{"formula": "KLiBa₂Ge₄Te", "sg": "P4̄2m", "xc": "r2SCAN+rVV10", "bulk modulus K [GPa]": 27}
{"formula": "LiInN", "sg": "P6₃/mmc", "xc": "r²SCAN", "bulk modulus K [GPa]": 94}